Within HSE06+D3(BJ), NpO2F2 [R-3m] is found to have a theoretical band-gap energy of 3.58 eV. A (001)-oriented surface of HfAg2BaSe4 [I222] (12.7 Å film) was studied in HSE03, where its theoretical band-gap energy equals 1.94 eV. Within HSE06 hybrid DFT, a (10-10)-oriented surface of AlAuHf [P-62m] (5.8 Å film) is found to have a theoretical band-gap energy of 0.00 eV. A (001)-oriented surface of AlNi4 [I4/m] (3.5 Å film) was studied in HSE06 hybrid DFT, where its theoretical band-gap energy equals 0.00 eV. Ga2SiTe [I-42d] was studied in AM05, where its theoretical band-gap energy equals 0.77 eV. A (11-20)-oriented surface of PtPdGe [P3m1] (8.1 Å film) was studied in HSE06 hybrid DFT, where its theoretical band-gap energy equals 0.00 eV. NiPt2PdS8 [C2/m] was studied in r²SCAN+D3(BJ), where its theoretical band-gap energy equals 0.15 eV. A (001)-oriented surface of CdTlBr3 [Pnma] (15.2 Å film) was studied in HSE06 hybrid DFT, where its theoretical band-gap energy equals 3.71 eV. Within r2SCAN meta-GGA, a (110)-oriented surface of AlNiCoTa [F-43m] (4.2 Å film) is found to have a theoretical band-gap energy of 0.00 eV. HoH2O2Cl [P21/m] was studied in r2SCAN meta-GGA, where its theoretical band-gap energy equals 2.46 eV. Within HSE06 hybrid DFT, a (101)-oriented surface of Y2CaO2 [I4/mmm] (11.3 Å film) is found to have a theoretical band-gap energy of 0.00 eV. Within HSE06 hybrid DFT, Sr3In3SnGe2H3 [R3] is found to have a theoretical band-gap energy of 0.92 eV. A (010)-oriented surface of BiSc5Se4 [Immm] (8.3 Å film) was studied in HSEsol, where its theoretical band-gap energy equals 0.00 eV. Within PBEsol+D3(BJ), Cu5AuAg2 [Cmmm] is found to have a theoretical band-gap energy of 0.00 eV. Within vdW-DF3-opt1, CaCsBr3 [Cmcm] is found to have a theoretical band-gap energy of 4.21 eV. Cs2CeIBr5 [Cm] was studied in PBEsol+U, where its theoretical band-gap energy equals 1.37 eV.